Calculated properties

DFT-r2SCAN run on La3IrPt2 in C2/m finished: volume = 26 Å³ per atom
r2SCAN+rVV10 run on C14H10Cu2N6O in Pc, no. 7 finished: volume = 12 Å³ per atom